We ran DFT (r2SCAN) on the (118) surface of Pd7SnSb2 [I4/mmm] and found that its oxygen adsorption energy calculated with the r²SCAN functional is 1.243 eV, its OOH adsorption energy (r2SCAN) is 3.68 eV and its r2SCAN adsorption energy of O relative to that of OOH is -2.43 eV.